Calculated properties

Formula & Symmetry & System & Method & Remark & Energy per atom relative to the bulk crystal at 0 K (excess atoms referenced to Al metal) [eV/atom] & Excess energy per unit nominal surface area at 0 K with metallic aluminum as the reference for surplus atoms [J/m2] \\
\hline
Cu2Al3 & P-3m1 & free-standing 2.91 nm thick (10-10) film, 25 atomic layers, both faces Al-terminated & r²SCAN & not checked against measurements & 0.088 & 1.42 \\
Al3Zr & I4/mmm & free-standing 5.38 nm thick (001) film, D023 structure, 37 atomic layers, both faces Al-terminated and cut 2.14 Å above the next Al/Zr layer & PBEsol on rescaled r²SCAN geometries & not checked against measurements & 0.057 & 1.43 \\